PBEsol ΔSCF on r²SCAN+rVV10 geometries run on clean surface of InGaZnO4 in the amorphous phase, surface Ga atom (bonded to 3 O, and to N of the adsorbate; 1.9 Å below the adsorbate-free surface's top heavy atom) beside reacted Ti(NMe2)4 (split into C6H18N3Ti (on O and Zn) and C2H6N (on Ga)), adsorbed at a surface density of 0.86 × 10¹⁴ per cm² (remark: its lab check passed, but had no case like this; one small patch, and a learned potential made the glass; other products may be lower) finished: ΔBE(Ga 2p3/2) vs. the substrate peak = -0.22 eV
r²SCAN ΔSCF on r²SCAN+rVV10 geometries run on pristine GaAs(110), surface Ga atom (bonded to 3 As, and to C of the adsorbate; 0.1 Å below the adsorbate-free surface's top heavy atom) beside reacted ZnEt2 (split into C2H5Zn (on As) and C2H5 (on Ga)), adsorbed at a surface density of 0.74 × 10¹⁴ per cm² (remark: its lab check passed, but had no case like this; other products may be lower) finished: ΔBE(Ga 2p3/2) vs. the substrate peak = -0.36 eV, Ga 2p3/2 BE shift from the substrate line (initial-state part only) = -0.63 eV, final-state component of the Ga 2p3/2 CLS (referenced to the substrate line) = 0.27 eV